Simulation summary

Q: What does HSE06-D3//r²SCAN+rVV10 give for AlN(10-10) with one OH on each top Al and one H on each top N, with adsorbed HBr (coverage 1.08 per nm², reacted: split into Br (unbound) and H (on O), 1 Br-H bond opened) (remark: not checked against measurements; the surface is metastable, as it has a lower form; other products may be lower)?
A: The energy change on reactive adsorption of the gas-phase molecule (negative if exothermic) is -1.00 eV.

Q: What does PBEsol ΔSCF on HSE06 geometries give for a Si atom (bonded to 3 C at 1.89 to 1.94 Å and 1 Si at 2.43 Å; 1.5 Å from the defect's centre; 0.7 Å into the 4H-SiC from the interface) at an O vacancy (charge 0; 0.6 Å into the amorphous SiO2 from the interface) in a stack of 4H-SiC(11-20) with an overlayer of SiO2 (remark: atoms' shifts narrowly missed their lab check; one small model of the interface; the frozen core made Si's shifts 12% too large in test molecules)?
A: The Si 2p core-level shift relative to the same atom in the defect-free structure is -0.57 eV, the Si 2p binding-energy shift excluding final-state screening, vs. the same atom with no defect is -0.19 eV and the Si 2p ΔBE, final-state part (with defect minus without, same atom) is -0.38 eV.

Task: estimate the r²SCAN+rVV10 result for a single Ru adatom at an A step (with a square microfacet), with Co in every third site of its edge, of Ru(0001) (remark: this method missed its lab check on barriers; the program warned about an electronic state; functionals disagree on its spin; the added element's arrangement is assumed).
Answer: migration barrier along the step bottom, by hopping 1.161 eV

Task: estimate the HSE06 on r²SCAN geometries result for a Zn atom (bonded to 4 O; to 5 O without the defect; 2.33 Å from the defect) at an O vacancy (charge +2; the missing O was bonded to 1 Ga and 3 Zn; nearest metals Zn at 2.1 Å, Zn at 2.3 Å, Ga at 2.9 Å, Zn at 2.9 Å and Zn at 3.4 Å) in amorphous oxide with a metal composition of In:Ga:Zn = 1:1:2 (remark: such values missed their lab check; a learned potential made the glass).
Answer: zinc-67 quadrupolar coupling C_Q -17.0 MHz

Task: estimate the PW6B95-D3(BJ)//ωB97X-D3(BJ) result for the gas-phase oxidative addition Rh(EtCp) + CH3OH → RhH(CH3O)(EtCp) (remark: the same calculation in ωB97M-V missed its lab check on activation energies).
Answer: activation enthalpy at 298 K relative to the separated reactants on the singlet surface 1.8 kJ mol⁻¹

Q: What does HSE06 give for the N_i–Te_Si complex in diamond cubic silicon in Fd-3m, #227 (charge-state-specific ground-state geometry)?
A: The relaxation volume in charge state +1 with the Fermi level at the valence band maximum is 21.7 Å³, the relaxation volume in charge state +1 with the Fermi level at the conduction band minimum is 18.9 Å³, the lowest (most negative or least positive) strain derivative of the formation energy among defect orientations, (001) biaxial tension, charge state +1, Fermi level at the valence band maximum is -195 meV/%, the largest (most positive) strain derivative of the formation energy among defect orientations, (001) biaxial tension, charge state +1, Fermi level at the valence band maximum is -111 meV/%, the strain derivative of the defect formation energy for uniaxial stress along [110] (tensile strain positive), charge state +1, E_F at the VBM, minimum over defect orientations is -145 meV/% and the formation energy change per unit tensile strain under [110] uniaxial stress, highest value over orientations, q = +1, E_F at the valence band maximum is -20 meV/%.

Task: estimate the PBEsol ΔSCF on r²SCAN+rVV10 geometries result for a C atom (bonded to 3 F and C; one of 2 alike) of intact adsorbed hexafluoroacetylacetone (enol) on hydroxylated monoclinic HfO2(-111), with 2.3 terminal OH, 2.3 bridging OH and 2.3 H2O per nm² (coverage 0.76 per nm²) (remark: not checked against measurements; at best metastable, as a reacted form is lower; a bond of the surface opens).
Answer: C 1s binding energy shift referenced to gas-phase 1,1,1,5,5,5-hexafluoro-2,4-pentanedione (C bonded to 3 F and C), mean over 2 such atoms -2.14 eV

Task: estimate the PBEsol on r²SCAN geometries result for the point defect Sb_Mo in dimolybdenum nitride in I41/amd, #141 (remark: not checked against measurements; the host's order may not be its lowest; the perfect host can distort, which makes this less sure).
Answer: Sb impurity formation energy, referenced to bulk Sb and bulk Mo 2.80 eV

Q: What does HSE06 on r²SCAN geometries give for an In atom (bonded to 5 O and 1 H; to 6 O without the defect; 2.23 Å from the defect) at an O vacancy holding one H (charge +1; as H on metal; the missing O was bonded to 2 In, 1 Ga and 1 Zn; nearest metals Ga at 2.1 Å, In at 2.2 Å, Zn at 2.3 Å, In at 2.9 Å and Ga at 3.5 Å) in amorphous In-Ga-Zn oxide (In:Ga:Zn = 2:3:1) (remark: such values missed their lab check, which had only other elements; a learned potential made the glass; the sign means little, as η is near 1)?
A: The QCC C_Q for In-115 is -234 MHz.

Task: estimate the HISS result for an N vacancy near the interface of SiO2 on Si3N4 (model 2) (in the amorphous Si3N4, 0.0 Å away from interface 1) (remark: one site in one model; shallow levels aren't counted; the defect moves or rebonds away from this site; includes a wider rearrangement of the stack; its rebonding leaves an atom further out short of a bond).
Answer: q(E_F = E_VBM), a-Si3N4 3 e and stable charge q with the Fermi energy at the amorphous Si3N4 conduction-band edge -1 e

Task: estimate the rev-vdW-DF2 result for Al(CH3)3 adsorbed on Al-terminated γ-TiAl(110) precovered with 8.8 CH3 per nm² (1.37 nm² surface supercell) (remark: this method missed its lab check on clean surfaces; the surface itself rearranges; an adsorbed state may be short-lived; it may split as it lands; the layer has a lower arrangement that the search missed; the search may have missed a lower arrangement of the layer; may include a further rebuilding of the surface; the layer is metastable; it binds differently on the clean surface).
Answer: change in adsorbate binding energy from the clean surface (positive = weakened, negative = strengthened) 0.50 eV

Q: What does optB88-vdW//rev-vdW-DF2 give for CoCl on Al/Co-terminated CoAl(110) with 3.3 preadsorbed CH3CH(CH2)CH3 per nm² (0.91 nm² surface supercell) (remark: the same calculation in rev-vdW-DF2 missed its lab check on clean surfaces)?
A: The reaction energy of formation from solid cobalt, gaseous HCl and gaseous H2 is -1.04 eV.

Q: What does r²SCAN+rVV10 on rescaled rev-vdW-DF2 geometries give for near-surface H migration away from the bulk at Al-terminated θ-CuAl2(001) (H areal density 1.4 nm⁻², from the energetically preferred site 2.15–5 Å below the surface to that in the top 2.15 Å) (remark: not checked against measurements)?
A: The effective barrier for the overall process, ZPE not included is 0.31 eV.

Task: estimate the r²SCAN ΔSCF on HSE06 geometries result for a Ge atom (bonded to 2 Si at 2.42 to 2.48 Å and 1 Ge at 2.51 Å; 0.0 Å from the defect's centre; 0.9 Å into the Si0.25Ge0.75 from the interface) at a Ge dangling bond (backed by two Si and one Ge) (charge -1; 0.9 Å into the Si0.25Ge0.75 from the interface) in a stack of SiO2 film on a relaxed Si0.25Ge0.75(001) substrate (remark: atoms' shifts narrowly missed their lab check; one small model of the interface; the alloy is an ordered stand-in).
Answer: Ge 2p binding energy minus its average over interior sites of the Si0.25Ge0.75 without the defect -1.40 eV

Q: What does r²SCAN+rVV10//rev-vdW-DF2 give for Ru(dmbd)(CO)3 adsorbed on Al-terminated RuAl(100) precovered with 1.2 dmbd per nm² (1.61 nm² cell, dmbd: 2,3-dimethylbutadiene) (remark: the same calculation in rev-vdW-DF2 missed its lab check on clean surfaces)?
A: The E_ad (negative = bound) is -1.32 eV.

Q: What does r2SCAN give for the (10-10) surface of Pd2Si in P-62m (Fe2P-type structure, 16.8 Å slab, relaxed in the 1×1 cell, cut between atomic planes 1.49 Å apart, with Pd and Si outermost on one side and Pd on the other, on the side cut with Pd outermost, for the outermost Pd atom) (remark: may depend on the slab's thickness; the slab may have begun to change phase, so it may depend on the thickness)?
A: The outward relaxation relative to the bulk-terminated position is 0.40 Å, the magnitude of the lateral shift from the unrelaxed bulk position is 0.52 Å, the QTAIM atomic charge is -0.47 e and the nearest Pd–Si separation is 2.398 Å.

Q: What does RPBE on r²SCAN geometries give for interstitial Li in amorphous Ta4N (seeded in the largest open-volume sites and relaxed, site-averaged) (remark: not checked against measurements; a learned potential made the glass)?
A: The E_sol vs. bulk Li is 0.39 eV.

Task: estimate the LAK on r²SCAN geometries result for an O atom (bonded to 3 In and 1 Zn at 2.06 to 2.18 Å) in non-crystalline In-Zn oxide of metal composition In:Zn = 2:1 (sample 5, generated by quenching, no defect introduced) (remark: such values missed their lab check; a learned potential made the glass).
Answer: ¹⁷O quadrupole coupling constant (C_Q) -2.67 MHz

Task: estimate the binary-encounter-Bethe (BEB) theory on G0W0 levels//ωB97X-D3(BJ) result for gaseous VBr3 (name: vanadium tribromide) (remark: not checked against measurements).
Answer: total electron impact ionisation cross-section at 70 eV 15.9 Å², total electron impact ionisation cross-section at 100 eV 15.1 Å², total electron impact ionisation cross-section at 200 eV 11.6 Å², total electron impact ionisation cross-section at 500 eV 6.67 Å² and total electron impact ionisation cross-section at 1000 eV 4.01 Å²

Task: estimate the PBE0-D3(BJ)/SMD//B3LYP-D4 result for the acetic-acid-assisted wet-etch step in which water cleaves the Si-O bond of SiF3-OSiH3, a cluster representing SiO2 (plus 3 explicit H2O, etchant conc. 1 M, proceeding associatively) (remark: this method missed its lab check).
Answer: activation free energy at 25 °C (largest rise from the reactants or any earlier minimum) 33.1 kJ mol⁻¹ and log10 of the Eyring rate constant per bond (s⁻¹) at 25 °C and 1 M etchant 7.0

Task: estimate the harmonic transition-state theory on r²SCAN+rVV10//rev-vdW-DF2 result for the reaction HCOOH* → HCO* + OH* on Mo(321) precovered with 2.4 (Cp) per nm² (1.67 nm² surface supercell) (remark: the same calculation in rev-vdW-DF2 missed its lab check on clean surfaces' barriers; the layer has a lower arrangement that the search missed; any barrier to entering the layer is left out).
Answer: log₁₀ of the reaction probability per gas-surface collision at 300 °C, without blocking by the layer 0.0

Q: What does r²SCAN+rVV10 give for layered hexagonal (held flat) AlN with Mg on 16.7% of the cation sites and Hf on 16.7% of the cation sites (clamped to the wurtzite phase's (0001) plane at +2% biaxial strain, one quasi-random Al32Mg8Hf8N48 cell)?
A: The average AIM (Bader) charge of Al is 2.52 e, the average AIM (Bader) charge of Mg is 1.70 e, the average AIM (Bader) charge of Hf is 2.32 e and the average AIM (Bader) charge of N is -2.35 e.

Task: estimate the result of a mean-field microkinetic model on r²SCAN+rVV10//rev-vdW-DF2 (worse than guessing on published processes) for Mo3Si grown by thermal ALD on Si-terminated Mo3Si(110) from Mo((CH3)3CN)2(N(CH3)2)2 and Si2H6 in sequence (doses: 10 Pa for 2 s then 100 Pa for 10 s, with 5 s purges) (remark: this model missed its lab check; growth from the precursor alone may be false; the model has no sink for the precursor's carbon, so any that stays limits growth; saturation is unsure, as dense layers rebuild the surface; no growth of Mo3Si, with solid Si3N4 favoured; that may be false, as this functional puts deposition too far uphill; not yet steady).
Answer: net Mo atom uptake per ALD cycle at 100 °C 0.0084 atoms/nm² and net Si atom uptake per ALD cycle at 100 °C 0.017 atoms/nm²

Task: estimate the rev-vdW-DF2 result for Ni(acac) adsorbed on Al-terminated Ni2Al3(10-11) (acac: acetylacetonate).
Answer: shortest adsorbate-to-substrate Ni–Al bond distance 2.31 Å, shortest adsorbate-to-substrate C–Al bond distance 2.51 Å, shortest adsorbate-to-substrate O–Al bond distance 1.81 Å, longest Ni-C bond length in the adsorbate 2.12 Å, longest intra-adsorbate C-C bond length 1.50 Å and longest C-O bond length in the adsorbate 1.43 Å

Q: What does r2SCAN give for Ar diffusion along the coincidence interface between Ru (0001) and the Ti-terminated (111) face of TiN (16:13 coincidence cell, rotation angle 13.9°, TiN strained by 0.3% and 0.3%) (remark: this method missed its lab check; an idealized interface)?
A: The segregation energy from the energetically most favorable site in bulk ruthenium (negative if exothermic) is -1.87 eV.

Task: estimate the r2SCAN result for an In atom (bonded to 6 O; 3.64 Å from the defect) at an O vacancy with one H 2.5 Å away (charge -1; as H on metal; the missing O was bonded to 2 In and 1 Ga; the metals nearest to the vacant site are In at 1.4 Å, Ga at 1.6 Å, In at 2.2 Å, In at 3.2 Å and In at 3.5 Å) in amorphous oxide with a metal composition of In:Ga:Zn = 10:1:1 (remark: such values missed their lab check, which had only other elements; a learned potential made the glass; metals trap two of the electrons, and in HSE06 such forms are almost never as stable as charge +1).
Answer: QCC C_Q for In-115 -200 MHz and η_Q 0.32

Task: estimate the HSE06 result for the point defect Ar_i in zinc-blende indium phosphide in F-43m, #216 (most stable configuration on the diffusion path) (remark: a rival form or path lies close; the same calculation in r2SCAN missed its lab check).
Answer: principal value of the isotropic elastic dipole tensor, P, for q = 0 (positive = expansive) 10.8 eV

Task: estimate the r2SCAN result for a Si vacancy with added 2 H near the interface of HfO2/SiO2 on Si(001) (3.0 Å into the Si from interface 1, the upper (001) face of Si against SiO2) (remark: one site in one model; a nearby site is lower; a lower state of another sort isn't counted; not checked against measurements).
Answer: binding energy (positive if bound) relative to 2 separate atoms of interstitial H 6.5 Å into the Si (Fermi level at the VBM of Si) 3.85 eV and binding energy (positive if bound) relative to 2 separate atoms of interstitial H 6.5 Å into the Si (Fermi level at mid-gap of Si) 4.63 eV

Task: estimate the HSE06+rVV10 on r²SCAN+rVV10 geometries result for one Ga atom on free-standing monolayer 1T-PtSe2 with one Pt vacancy (remark: the same calculation in r2SCAN+rVV10 missed its lab check).
Answer: ΔE_TS for atom permeation, referenced to the gas-phase atom -2.18 eV and saddle-point energy for permeation through the sheet, relative to an adatom on the pristine sheet -0.45 eV

Task: estimate the harmonic transition-state theory on RPBE//rev-vdW-DF2 result for HCOOH* dissociation to COOH* and H* on the Rh(111) surface with 1.9 preadsorbed EtCp ligands per nm² (1.57 nm² surface supercell).
Answer: log10 of the reverse rate coefficient in s⁻¹ per surface site at 300 °C, for unit coverages of the reacting species 2.1

Task: estimate the HSE06 result for the point defect Rh_Al in zinc-blende aluminum phosphide in F-43m, #216.
Answer: emission linewidth at 300 K for electron capture by the +1 charge state 0.31 eV

Q: What does PBE0-D3(BJ) on r²SCAN+rVV10 geometries give for the reaction Na-O + H2 → Na-H + H-O of one molecule with one Na-O bond in Na2Si2O5 (amorphous) (at one 2.41 Å bond picked for a low transition state, with the attacked Na bonded to 4 O, and the leaving O to 1 Si and 4 Na at angles of 76°, 89°, 112° and 137° to the bond) (remark: the same calculation in r2SCAN+rVV10 missed its lab check on reaction energies; a learned potential made the glass; other bonds change too; the search is unsure in glasses with a metal)?
A: The overall reaction energy from the free gas molecule and guest-free glass to the product (negative if downhill) is 1.21 eV.